1. CdO (100) surface (space group Fm$\bar{3}$m): DFT (r2SCAN) surface energy σ 0.77 J/m² [experiment: CdO (Fm-3m): mean surface energy = 0.5 J/m² (rough surface enthalpy from heat of dissolution of powder, heat of solution calorimetry)]
2. LiHg$_2$InS$_4$ (110) surface (space group I$\bar{4}$): r2SCAN+rVV10 surface energy σ 0.56 J/m²
3. Ac$_3$O$_4$ (01$\bar{1}$6) surface (space group P$\bar{3}$m1): DFT (r2SCAN) surface energy σ 0.68 J/m²
4. ZrCu5 (space group F-43m), (311) surface: DFT (r2SCAN) surface energy σ 1.86 J/m²
5. ScAgAl$_3$ (151) surface (space group Cmmm): DFT (r2SCAN) surface energy σ 0.93 J/m²
6. Ba7Nb2O12 (space group R32), (10-11) surface: DFT (r2SCAN) surface energy σ 0.77 J/m²
7. Fe4Co3Si (space group R-3m), (01-12) surface: DFT (r2SCAN) surface energy σ 2.75 J/m²
8. Zr$_2$O$_3$I$_2$ (001) surface (space group C2/m): DFT (r2SCAN) surface energy σ 0.03 J/m²
9. LiVO2(OH)2 (space group P21), (001) surface: r2SCAN+rVV10 surface energy σ 0.35 J/m²
10. Ag$_{30}$Cu$_4$Te$_3$I$_{32}$ (001) surface (space group P2): r2SCAN+rVV10 surface energy σ 0.07 J/m²
11. Ni$_2$Pb$_3$Bi$_4$ (001) surface (space group Pmn2$_1$), spin-paired calculation: DFT (r2SCAN) surface energy σ 0.17 J/m²
12. La$_2$BN$_3$ (101) surface (space group P2$_1$/c): DFT (r2SCAN) (remark: perhaps lowered by a distortion) surface energy σ 0.79 J/m²